Crystal & Symmetry & Theory & Remark & Result \\
\hline
tetragonal KBaUO$_{4}$ & I4mm & r2SCAN+U & - & electrons per atom (filled shells, K 3p) 6.0; band centre from the valence band top (filled shells, K 3p) -13.55 eV; electrons per atom (filled shells, Ba 5p) 5.9; band centre from the valence band top (filled shells, Ba 5p) -12.35 eV; electrons per atom (filled shells, U 6d) 1.6; band centre from the valence band top (filled shells, U 6d) -3.95 eV \\
monoclinic Pb$_{2}$GeS$_{4}$ & P2$_{1}$/c & r2SCAN+rVV10 shifted to the HSE06 gap & - & refractive index at 589 nm (along b) 2.88; refractive index at 589 nm (at 6° from a) 2.93; refractive index at 589 nm (nearly perpendicular to the ab plane) 3.08 \\
FeTaNbO6 & P42nm & r2SCAN+U & - & electron density of states mass 2.3 m_e; effective density of conduction states at 300 K 8.5e+19 per cm³; distance to the next conduction band of its spin 0.05 eV; hole mass 23 m_e; hole density of states mass 26 m_e; effective density of valence states at 300 K 3.3e+21 per cm³ \\
KUO3I & P21/m & r²SCAN & - & electron density of states mass 20 m_e; effective density of conduction states at 300 K 2.2e+21 per cm³; distance to the next conduction band 0.00 eV; hole mass 1.6 m_e; hole density of states mass 2.8 m_e; effective density of valence states at 300 K 1.1e+20 per cm³ \\
tetragonal ScIrGaAl$_{4}$ & P4/mmm & r²SCAN & - & field gradient Vzz (Sc) -1.02 ×10²¹ V/m²; field gradient's asymmetry (Sc) 0.00; quadrupole coupling size (Sc) 5.43 MHz; highest NQR line (Sc) 1.16 MHz; field gradient Vzz (Ga) 2.33 ×10²¹ V/m²; field gradient's asymmetry (Ga) 0.00 \\
tetragonal Sc$_{5}$Co$_{2}$Zn & I4/mcm & r²SCAN & - & mean Bader charge (Sc) 1.30 e; mean Bader charge (Co) -2.21 e; mean Bader charge (Zn) -2.03 e \\
monoclinic C$_{14}$H$_{12}$BrNO$_{2}$ & Pc & HSE & - & calculated least direct gap 2.89 eV; calculated band gap with spin-orbit coupling 2.89 eV \\
monoclinic C$_{18}$H$_{16}$N$_{4}$Pt & C2/c & r2SCAN+rVV10 shifted to the HSE06 gap & - & onset of direct absorption at 1 per μm 3.74 eV; calculated onset above band gap 0.07 eV; onset of direct absorption at 10 per μm 3.86 eV; direct absorption at 589 nm 0.00 per μm; efficiency of an ideal solar cell 0.5 μm thick by direct absorption 0.4 % \\
SrAg3Al & Cmcm & r²SCAN & elastically unstable & density 6.72 g/cm³ \\
monoclinic Na$_{2}$GaAs$_{2}$ & C2/m & r²SCAN & - & interband ε2 (3 eV) 11; interband ε2 (5 eV) 9.0 \\
orthorhombic AuGe$_{3}$Te$_{4}$ & Imm2 & r2SCAN+rVV10 & - & nearest neighbours (Ge–Te) 2.78 Å; nearest neighbours (Au–Te) 2.91 Å \\
tetragonal BaCu$_{2}$F$_{8}$ & I$\bar{4}$ & r²SCAN & - & energy of formation -2.3 eV/atom \\